Within r²SCAN, Mg₂Au₈Zn (Immm) is found to have an unscreened plasma frequency of 6.06 eV, an RMS Fermi velocity of 10.1 ×10⁵ m/s, a ρ·λ of 14.5 ×10⁻¹⁶ Ω m², a lowest free-carrier plasma energy of 5.16 eV, a maximum Drude plasma frequency of 6.80 eV and a resistivity–mean free path product along the best axis of 12.0 ×10⁻¹⁶ Ω m². CsLiMgS₂ (C2/m) was studied in r²SCAN+rVV10, where its hole effective mass along the b axis equals 1.5 m0, its hole mass 17° off the ab-plane normal equals 5.9 m0 and its hole effective mass at 17° from the a axis equals 7.0 m0.